Computed values

Within DFT (r2SCAN), orthorhombic GePd3 (Cmcm, orthorhombic) is found to have an energy of formation of -0.4 eV/atom.
cubic Ni4RhTe4 (Fm-3m, cubic) was studied in DFT (PBEsol), where its volume equals 20 Å³/atom.
Within DFT (r2SCAN), cubic HgNTh3 (Pm-3m, cubic) is found to have a volume of 25 Å³/atom.
Within hybrid DFT (HSE06), monoclinic scandium oxide fluoride is found to have a calculated band gap of 6.5 eV.
NaCoO2 (Pna21) was studied in r2SCAN+U, where its largest atomic moment equals 2.74 μB, its magnetisation equals 0.00 T and its lead of parallel spins over the best other order equals -180 meV per magnetic atom.
Within GW (G0W0 from r2SCAN), monoclinic anhydrous beryllium sulfate (Pc, monoclinic) is found to have a calculated band gap of 10.8 eV.
Within DFT (r2SCAN), ThMnCuGe2 (P4/nmm) is found to have a largest atomic moment of 3.52 μB, a magnetisation of 0.00 T, a size of the spin polarisation at Fermi level of 0.0 % and a lead of parallel spins over the best other order of -46 meV per magnetic atom.
Within DFT (r2SCAN), orthorhombic Ru2ScSi2 (Pbcm, orthorhombic) (spin-unpolarized) is found to have a density of 6.91 g/cm³, a cohesive energy of 6.04 eV/atom and a states at Fermi level of 0.65 per eV per atom.
Within hybrid DFT (HSE06), monoclinic lithium metaborate (P2_1, monoclinic) is found to have a bulk modulus in HSE06 of 68 GPa, a shear modulus in HSE06 of 29 GPa and a Young's modulus in HSE06 of 77 GPa.
monoclinic AuBi2CuNa4 (C2/m, monoclinic) was studied in r2SCAN+rVV10, where its shear modulus equals 15 GPa and its Young's modulus equals 38 GPa.
Within r2SCAN+rVV10, MgFe(OH)4 (P-3m1) is found to have an energy of formation of -1.5 eV/atom.
α-PtZr was studied in DFT (PBE), where its shear modulus equals 54.5 GPa and its Young's modulus equals 147 GPa.